First-principles data

When Ti3Al7 [C2/m] ((001) in-plane biaxial strain of -3.6%) is calculated with r2SCAN, the d_max from Ti to its first coordination shell is 2.902 Å and the out-of-plane strain ε⊥ for the (001) orientation is 2.246 %.
When Zr2Ti4GeAs2 [Amm2] (at 4.5 GPa) is calculated with r2SCAN, the d_max from Ti to its first coordination shell is 3.154 Å and the change in cell volume is -3.121 %.
When TiCoSi [Pnma] (+2% uniaxial strain along [100]) is calculated with r2SCAN, the d_max from Ti to its first coordination shell is 3.209 Å and the average strain perpendicular to the loading direction is -0.484 %.
When TaTiPtSe6 [Cm] (at 0.5 GPa) is calculated with r2SCAN+rVV10, the d_max from Ti to its first coordination shell is 2.626 Å and the change in cell volume is -1.544 %.
When Ti4GeN2 [Cmcm] is calculated with r2SCAN, the d_max from Ti to its first coordination shell is 2.200 Å.
When ZrTiTa2N4 [Pmm2] ((001) in-plane biaxial strain of -2%) is calculated with r2SCAN, the d_max from Ti to its first coordination shell is 2.248 Å and the out-of-plane strain ε⊥ for the (001) orientation is 1.204 %.
When TiRu3Al5 [Imm2] (at 2.5 GPa) is calculated with r2SCAN, the d_max from Ti to its first coordination shell is 2.967 Å and the change in cell volume is -1.746 %.
We ran r2SCAN on Ti3Te4 [C2/m] (at 1.5 GPa) and found that its d_max from Ti to its first coordination shell is 3.433 Å and its change in cell volume is -2.317 %.
We ran PBEsol on TiCo5 [Cm] (-0.75% biaxial strain in the (010) plane) and found that its d_max from Ti to its first coordination shell is 2.564 Å and its out-of-plane strain ε⊥ for the (010) orientation is 0.925 %.
When Hf4TiAl3 [Fmmm] is calculated with r2SCAN, the d_max from Ti to its first coordination shell is 3.078 Å.
We ran r2SCAN on Ti2V2CN3 [Cmmm] (+2.4% uniaxial strain along [001]) and found that its d_max from Ti to its first coordination shell is 2.116 Å and its average strain perpendicular to the loading direction is -0.506 %.
When Hf2Ti2SnS10 [C2/m] ((100) in-plane biaxial strain of +2.4%) is calculated with r2SCAN+D3(BJ), the d_max from Ti to its first coordination shell is 2.504 Å and the out-of-plane strain ε⊥ for the (100) orientation is -1.473 %.
When TaTiIr10 [Pmmm] (+2% biaxial strain in the (001) plane) is calculated with r2SCAN, the d_max from Ti to its first coordination shell is 2.793 Å and the out-of-plane strain ε⊥ for the (001) orientation is -1.718 %.
We ran r2SCAN on Ti4CN3 [Cmmm] (+1.6% uniaxial deformation along [010]) and found that its d_max from Ti to its first coordination shell is 2.203 Å and its average strain perpendicular to the loading direction is -0.283 %.
When TaTiW4 [C2/m] (+0.8% uniaxial strain along [010]) is calculated with r2SCAN, the d_max from Ti to its first coordination shell is 2.799 Å and the average strain perpendicular to the loading direction is -0.246 %.
We ran r2SCAN on Ti2Co3NiSiGe3 [P1] (+2% uniaxial deformation along [100]) and found that its d_max from Ti to its first coordination shell is 3.220 Å and its average strain perpendicular to the loading direction is -0.499 %.